Task: estimate the GGA-PBEsol result for the (010) surface of Ca5LaN4 (space group C2/m) (7.2 Å film).
Answer: electronic DOS in a window of about ±0.2 eV centered on the Fermi energy 0.307 states/eV per atom

Task: estimate the r²SCAN result for a film with its surfaces parallel to the (110) planes of Co2Ir3W (thickness: approx. 8 Å, indexing: ordered cell, substitution: Cu for outermost Co).
Answer: electronic DOS in a window of about ±0.2 eV centered on the Fermi energy 0.942 states/eV per atom, DOS spin polarization near EF -21.40 % and maximum spin magnetic moment on a single atom 1.768 μB